Computed values

1. amorphous ternary oxide containing indium and zinc in a mole ratio of 1 to 2, Zn atom (bonded to 4 O; to 5 O without the defect; 2.35 Å from the defect) at an O vacancy (charge +2; the missing O was bonded to 4 Zn; nearest metals Zn at 2.0 Å, Zn at 2.4 Å, Zn at 2.8 Å, Zn at 2.8 Å and Zn at 3.1 Å): DFT-r2SCAN (remark: not checked against measurements; a learned potential made the glass; includes a lasting rearrangement of the glass; without the cell's charged background, about 0.2 eV higher per unit of positive charge; with the core hole its sign may differ) initial-state zinc 1s core-electron binding energy minus its mean value in the film without defects 0.40 eV, initial-state contribution to the Zn 1s binding energy shift, referenced to the same atom with no defect present 0.57 eV
2. amorphous ternary oxide containing gallium and zinc in a mole ratio of 1 to 1, Zn atom (with a share of the trapped electrons; neighbours O at 1.99, 2.02 and 2.02 Å; nearest metal Ga at 2.62 Å; 1.97 Å from the defect) at an O vacancy with one H 2.2 Å away (charge -1; as H on metal; the missing O was bonded to 1 Ga and 3 Zn; the metals nearest to the vacant site are Ga at 1.5 Å, Zn at 1.7 Å, Zn at 1.8 Å, Zn at 2.0 Å and Ga at 3.3 Å): DFT-r2SCAN (remark: not checked against measurements; a learned potential made the glass; metals trap two of the electrons; without the cell's charged background, about 0.2 eV higher per unit of positive charge; with the core hole its sign may differ) initial-state zinc 1s core-electron binding energy minus its mean value in the film without defects 0.98 eV, initial-state contribution to the Zn 1s binding energy shift, referenced to the same atom with no defect present 0.60 eV
3. amorphous ternary oxide containing gallium and zinc in a mole ratio of 1 to 2, Zn atom (neighbours O at 1.93, 1.94 and 2.00 Å; H at 1.69 Å; nearest metal Ga at 2.90 Å; 1.69 Å from the defect) at interstitial H (charge -1; as H on metal; nearest metals Zn at 1.7 Å, Ga at 1.8 Å, Ga at 2.7 Å, Zn at 2.8 Å and Zn at 3.0 Å): DFT-r2SCAN (remark: not checked against measurements; a learned potential made the glass; usually not the lowest form at this charge; includes a lasting rearrangement of the glass; without the cell's charged background, about 0.2 eV higher per unit of positive charge; with the core hole its sign may differ) initial-state zinc 1s core-electron binding energy minus its mean value in the film without defects 0.27 eV, initial-state contribution to the Zn 1s binding energy shift, referenced to the same atom with no defect present -0.47 eV
4. amorphous In-Ga-Zn oxide (In:Ga:Zn = 5:1:6), Zn atom (bonded to 4 O; 3.27 Å from the defect) at interstitial H (charge -1; as a hydroxyl; nearest metals In at 2.7 Å, Zn at 2.7 Å, Ga at 2.8 Å, Zn at 2.8 Å and Zn at 3.3 Å): DFT-r2SCAN (remark: not checked against measurements; a learned potential made the glass; it may ionize in a larger cell; metals trap two of the electrons, and in HSE06 such forms are almost never as stable as charge +1; without the cell's charged background, about 0.2 eV higher per unit of positive charge; with the core hole its sign may differ) initial-state zinc 1s core-electron binding energy minus its mean value in the film without defects 0.03 eV, initial-state contribution to the Zn 1s binding energy shift, referenced to the same atom with no defect present 0.09 eV
5. non-crystalline In–Ga–Zn oxide with [In]:[Ga]:[Zn] = 2:1:3, Zn atom (bonded to 4 O; 3.00 Å from the defect) at interstitial H (charge -1; as H on metal; nearest metals Zn at 1.6 Å, Zn at 1.7 Å, Zn at 2.8 Å, Zn at 2.8 Å and Ga at 3.0 Å): DFT-r2SCAN (remark: not checked against measurements; a learned potential made the glass; usually not the lowest form at this charge; without the cell's charged background, about 0.2 eV higher per unit of positive charge; with the core hole its sign may differ) initial-state zinc 1s core-electron binding energy minus its mean value in the film without defects 0.26 eV, initial-state contribution to the Zn 1s binding energy shift, referenced to the same atom with no defect present -0.06 eV
6. amorphous ternary oxide containing gallium and zinc in a mole ratio of 1 to 5, Zn atom (bonded to 5 O; 2.64 Å from the defect) at interstitial H (charge +1; as a hydroxyl; nearest metals Zn at 2.4 Å, Zn at 2.5 Å, Zn at 2.5 Å, Zn at 2.6 Å and Zn at 2.8 Å): DFT-r2SCAN (remark: not checked against measurements; a learned potential made the glass; includes a lasting rearrangement of the glass; without the cell's charged background, about 0.2 eV higher per unit of positive charge; with the core hole its sign may differ) initial-state zinc 1s core-electron binding energy minus its mean value in the film without defects -0.18 eV, initial-state contribution to the Zn 1s binding energy shift, referenced to the same atom with no defect present -0.06 eV
7. amorphous ternary oxide containing gallium and zinc in a mole ratio of 2 to 1, Zn atom (bonded to 4 O; 3.09 Å from the defect) at interstitial H (charge +1; as a hydroxyl; nearest metals Ga at 2.3 Å, Zn at 2.6 Å, Zn at 2.6 Å, Ga at 3.1 Å and Zn at 3.1 Å): DFT-r2SCAN (remark: not checked against measurements; a learned potential made the glass; without the cell's charged background, about 0.2 eV higher per unit of positive charge; with the core hole its sign may differ) initial-state zinc 1s core-electron binding energy minus its mean value in the film without defects -0.36 eV, initial-state contribution to the Zn 1s binding energy shift, referenced to the same atom with no defect present -0.02 eV
8. amorphous In-Ga-Zn oxide (In:Ga:Zn = 2:1:2), Zn atom (bonded to 4 O; 3.65 Å from the defect) at an O vacancy (charge +2; the missing O was bonded to 2 In and 1 Ga; nearest metals Ga at 2.0 Å, In at 2.4 Å, In at 2.4 Å, Zn at 3.1 Å and Ga at 3.3 Å): DFT-r2SCAN (remark: not checked against measurements; a learned potential made the glass; without the cell's charged background, about 0.2 eV higher per unit of positive charge; with the core hole its sign may differ) initial-state zinc 1s core-electron binding energy minus its mean value in the film without defects 0.29 eV, initial-state contribution to the Zn 1s binding energy shift, referenced to the same atom with no defect present 0.09 eV